First-principles data

the reaction Al(N(CH3)2)(Me-amd)* → Al(N(CH3)2)* + Me-amd* on Al/Cu-terminated θ-CuAl2(101) (Me-amd: N,N'-dimethylacetamidinate) was studied in RPBE//rev-vdW-DF2 (remark: the saddle has no imaginary mode on a rigid slab), where its barrier height from the adsorbed reactant to the transition state equals 1.36 eV.
Within rev-vdW-DF2, Al(N(CH$_3$)$_2$)3/RuAl(110) (Al/Ru-terminated) is found to have a C–H bond distance in the adsorbate of 1.17 angstrom.
Within r²SCAN+rVV10, OH/α-quartz SiO$_2$(10-10) with 7.6 vicinal Si–OH groups per nm² (coverage 0.76 per nm², intact) is found to have a q$_{ads}$ (Bader, net) of -0.07 e, an adsorption-induced vacuum level shift of -0.29 eV and an unsigned net spin moment of the adsorbate by Hirshfeld population analysis of 0.85 μ_B.
The complex formed by a Si dopant on an As site and a vacancy on the As sublattice (SiAs–VAs) in ZB gallium monoarsenide (charge 0, C1 symmetry, local vibrational mode: the 2nd highest of 3) was studied in PBEsol at r²SCAN's lattice, where its harmonic frequency calculated in the 64-atom host supercell with one k-point equals 383 1/cm.
A Mn interstitial ($\mathrm{Mn_{i}}$) in alpha-trisilicon tetranitride was studied in HSE (remark: a lower state may be missing; less sure for a partly filled d or f shell; the host's gap may be too narrow; this method missed its lab check), where its (−2/−3) thermodynamic transition level above the valence band edge equals 5.24 eV and its (−2/−3) thermodynamic transition level below the conduction band edge equals 0.89 eV.
Within optB86b-vdW, a bilayer of WSiGeN4 (N-Ge-N-W-N-Si-N from the bottom) on MoSi2N4 sliding from AbBcBbA BcCaCcB to AbBcBbA CaAbAaC stacking (sites lettered from the bottom, anions in capitals, strained to a common lattice) (remark: not checked against measurements; this method probably binds layers somewhat too strongly) is found to have an interlayer binding energy (in AbBcBbA BcCaCcB stacking) of 26.68 meV/Å², a sliding barrier (out of AbBcBbA BcCaCcB stacking) of 14.73 meV per unit cell, a sliding barrier per area (out of AbBcBbA BcCaCcB stacking) of 1.982 meV/Å² and a sliding barrier (out of AbBcBbA CaAbAaC stacking) of 9.97 meV per unit cell.
the reaction Ru(acac)2(CO)2* → Ru(acac)(CO)2* + acac* on Ru/Si-terminated CsCl-type RuSi(110) (acac: acetylacetonate) was studied in RPBE//rev-vdW-DF2 (remark: DFT didn't follow the whole path; the reactant is unbound in this method, so this means little), where its barrier height from the adsorbed reactant to the transition state equals 0.87 eV.
Within HSE06 on r²SCAN geometries, α-Ga$_2$O$_3$ (R-3c) with a 2.08% F fraction on the O sublattice (1.3×10²¹ cm⁻³) (periodic array of neutral dopants, at the undoped r2SCAN lattice, no spin-orbit coupling) (remark: not checked against measurements) is found to have a root-mean-square matrix element for electron scattering by dopants, multiplied by the cell volume, at wavevector transfer 0.70 Å⁻¹ and 1.31 eV from the band edge of 35 eV Å³.